Computed values

| crystal | case | method | remark | nitrogen insertion energy referenced to N2 at 0 K, uncorrected [eV] |
|---|---|---|---|---|
| wurtzite Al0.67Sc0.33N(0001) thin-film capacitor with its top and bottom Pt(111) electrodes shorted together | 8 cation planes thick, ordered alloy with zigzag chains of the rarer cation, fcc Pt strained to fit the film, abrupt single-domain model, polarized from bottom to top, with one added N atom in the layer of cation plane 7 from the bottom, one per 55 Å², neutral cell | RPBE on r2SCAN+rVV10 geometries | not checked against measurements | 3.34 |